- CuAlTi2O6 (R3), +2.4% biaxial strain in the (0001) plane: r2SCAN+D3(BJ) (remark: doubtful) total (electronic + ionic) dielectric constant 29.5
- OSn (No. 31), +5.4% shear strain between [001] and [100]: PBE+D3(BJ) total (electronic + ionic) dielectric constant 15.2; vs experiment: unstrained OSn (tP4, P4/nmm): static permittivity = 9.72
- Ba2O4Pb (No. 55): GGA-PBEsol total (electronic + ionic) dielectric constant 17.3
- Mg4SSe3 (No. 221), +2.4% shear strain between [001] and [110]: GGA-PBE total (electronic + ionic) dielectric constant 23.2
- HfO8Ti2Zr (No. 8): r²SCAN total (electronic + ionic) dielectric constant 19.6
- Ruddlesden-Popper Ba2O4Zr: GGA-PBE total (electronic + ionic) dielectric constant 40.0
- BiClTe (No. 186), +4.5% biaxial strain in the (0001) plane, other dimensions held: PBE+D3(BJ) (remark: doubtful) total (electronic + ionic) dielectric constant 28.2
- rock-salt ZnO (Fm-3m), -3% biaxial strain in the (110) plane: GGA-PBE total (electronic + ionic) dielectric constant 27.7; vs experiment: unstrained ZnO (wurtzite, P63mc): static permittivity = 9
- C2GeSi (No. 156), +2% biaxial strain in the (0001) plane: GGA-PBEsol total (electronic + ionic) dielectric constant 11.1
- HfTiZr2O8 (I-42m), -0.75% biaxial strain in the (110) plane: GGA-PBE total (electronic + ionic) dielectric constant 39.9
- CdZnS2 (R3m): GGA-PBEsol (remark: doubtful) total (electronic + ionic) dielectric constant 9.7
- InAlO3 (R3c): GGA-PBE total (electronic + ionic) dielectric constant 14.2
- Al3BiO6 (No. 146): GGA-PBE total (electronic + ionic) dielectric constant 22.0
- ClPZr (No. 156), -1.6% biaxial strain in the (0001) plane: PBE+D3(BJ) total (electronic + ionic) dielectric constant 21.8
- cubic F3RbZn: GGA-PBE total (electronic + ionic) dielectric constant 9.5
- WN2 (P63/mmc), +2.4% uniaxial strain along [0001], other dimensions held: GGA-PBE total (electronic + ionic) dielectric constant 14.5